Computed values

formula & space group & method & result \\
\hline
C16H12N2NiO8S4 & P-1 & r2SCAN+rVV10 & electron density-of-states effective mass 9.1 m_0; electron effective density of states (Nc) at 300 K 6.9e+20 cm⁻³; energy of the next conduction band above the lowest one 0.09 eV; effective mass (holes) 30 m_0; m*$_{DOS}$,h 15 m_0; effective density of states in the valence band at 300 K 1.5e+21 cm⁻³ \\
CsSnIF2 & Pm & r2SCAN+rVV10 & electron density-of-states effective mass 1.7 m_0; electron effective density of states (Nc) at 300 K 5.5e+19 cm⁻³; energy of the next conduction band above the lowest one 0.54 eV; effective mass (holes) 1.1 m_0; m*$_{DOS}$,h 1.4 m_0; effective density of states in the valence band at 300 K 4e+19 cm⁻³ \\
GaCrTaO$_{6}$ & P4$_{2}$nm & r2SCAN+U & electron density-of-states effective mass 4.8 m_0; electron effective density of states (Nc) at 300 K 2.7e+20 cm⁻³; spacing of the two lowest conduction bands in the spin channel of the CBM 0.00 eV; E$_{CBM}$(opposite spin) − E$_{CBM}$ 1.76 eV; effective mass (holes) 2.6 m_0; m*$_{DOS}$,h 2.2 m_0 \\
Ba$_{4}$La$_{2}$Ti$_{3}$Nb$_{2}$O$_{18}$ & R-3m & DFT (r2SCAN) & electron density-of-states effective mass 2.5 m_0; electron effective density of states (Nc) at 300 K 1e+20 cm⁻³; energy of the next conduction band above the lowest one 0.01 eV; effective mass (holes) 4.1 m_0; m*$_{DOS}$,h 5.7 m_0; effective density of states in the valence band at 300 K 3.4e+20 cm⁻³ \\
CsAuF4 & Immm & DFT (r2SCAN) & electron density-of-states effective mass 10 m_0; electron effective density of states (Nc) at 300 K 8e+20 cm⁻³; energy of the next conduction band above the lowest one 0.07 eV; effective mass (holes) 2.9 m_0; m*$_{DOS}$,h 5.4 m_0; effective density of states in the valence band at 300 K 3.1e+20 cm⁻³ \\
Na$_{4}$Sc$_{3}$CrTe$_{8}$ & R-3m & r2SCAN+rVV10 & electron density-of-states effective mass 0.91 m_0; electron effective density of states (Nc) at 300 K 2.2e+19 cm⁻³; spacing of the two lowest conduction bands in the spin channel of the CBM 0.35 eV; effective mass (holes) 0.44 m_0; m*$_{DOS}$,h 1.0 m_0; effective density of states in the valence band at 300 K 2.5e+19 cm⁻³ \\
IrPSe & Pmn2$_{1}$ & DFT (r2SCAN) & electron density-of-states effective mass 1.3 m_0; electron effective density of states (Nc) at 300 K 3.5e+19 cm⁻³; energy of the next conduction band above the lowest one 0.00 eV; effective mass (holes) 0.38 m_0; m*$_{DOS}$,h 0.65 m_0; effective density of states in the valence band at 300 K 1.3e+19 cm⁻³ \\
PbInO(AsO$_{4}$) & C2/c & DFT (r2SCAN) & electron density-of-states effective mass 3.2 m_0; electron effective density of states (Nc) at 300 K 1.5e+20 cm⁻³; energy of the next conduction band above the lowest one 0.50 eV; effective mass (holes) 4.0 m_0; m*$_{DOS}$,h 7.6 m_0; effective density of states in the valence band at 300 K 5.2e+20 cm⁻³ \\
LiTi2(PO4)3 & R-3c & DFT (r2SCAN) & electron density-of-states effective mass 15 m_0; electron effective density of states (Nc) at 300 K 1.5e+21 cm⁻³; energy of the next conduction band above the lowest one 0.00 eV; effective mass (holes) 2.0 m_0; m*$_{DOS}$,h 2.4 m_0; effective density of states in the valence band at 300 K 9.3e+19 cm⁻³ \\
Li$_{3}$Cr$_{3}$TiO$_{8}$ & R-3m & r2SCAN+U & electron density-of-states effective mass 6.2 m_0; electron effective density of states (Nc) at 300 K 3.9e+20 cm⁻³; spacing of the two lowest conduction bands in the spin channel of the CBM 0.00 eV; effective mass (holes) 3.5 m_0; m*$_{DOS}$,h 4.5 m_0; effective density of states in the valence band at 300 K 2.4e+20 cm⁻³ \\
antipovite (Cu$_{5}$O$_{2}$(PO$_{4}$)$_{2}$) & - & DFT (r2SCAN) & electron density-of-states effective mass 11 m_0; electron effective density of states (Nc) at 300 K 9e+20 cm⁻³; spacing of the two lowest conduction bands in the spin channel of the CBM 0.17 eV; effective mass (holes) 5.5 m_0; m*$_{DOS}$,h 6.3 m_0; effective density of states in the valence band at 300 K 3.9e+20 cm⁻³ \\
Sr$_{2}$SnIrO$_{6}$ & P2$_{1}$/c & DFT (r2SCAN) & electron density-of-states effective mass 6.9 m_0; electron effective density of states (Nc) at 300 K 4.5e+20 cm⁻³; spacing of the two lowest conduction bands in the spin channel of the CBM 0.00 eV; effective mass (holes) 3.6 m_0; m*$_{DOS}$,h 7.6 m_0; effective density of states in the valence band at 300 K 5.3e+20 cm⁻³ \\
YRhZn$_{4}$ & F-43m & DFT (r2SCAN) & electron density-of-states effective mass 1.6 m_0; electron effective density of states (Nc) at 300 K 4.9e+19 cm⁻³; energy of the next conduction band above the lowest one 0.72 eV; effective mass (holes) 0.16 m_0; m*$_{DOS}$,h 0.56 m_0; effective density of states in the valence band at 300 K 1.1e+19 cm⁻³ \\
RbTl$_{2}$Br$_{3}$ & Immm & r2SCAN+rVV10 & electron density-of-states effective mass 1.6 m_0; electron effective density of states (Nc) at 300 K 5.1e+19 cm⁻³; energy of the next conduction band above the lowest one 0.35 eV; effective mass (holes) 0.89 m_0; m*$_{DOS}$,h 2.5 m_0; effective density of states in the valence band at 300 K 1e+20 cm⁻³ \\
Mg2ScUO6 & R3 & r2SCAN+U & electron density-of-states effective mass 14 m_0; electron effective density of states (Nc) at 300 K 1.3e+21 cm⁻³; spacing of the two lowest conduction bands in the spin channel of the CBM 0.00 eV; E$_{CBM}$(opposite spin) − E$_{CBM}$ 0.21 eV; m*$_{DOS}$,h 33 m_0; effective density of states in the valence band at 300 K 4.7e+21 cm⁻³ \\
HfFeRuGe & F-43m & DFT (r2SCAN) & electron density-of-states effective mass 6.2 m_0; electron effective density of states (Nc) at 300 K 3.9e+20 cm⁻³; energy of the next conduction band above the lowest one 0.00 eV; effective mass (holes) 0.21 m_0; m*$_{DOS}$,h 0.49 m_0; effective density of states in the valence band at 300 K 8.5e+18 cm⁻³ \\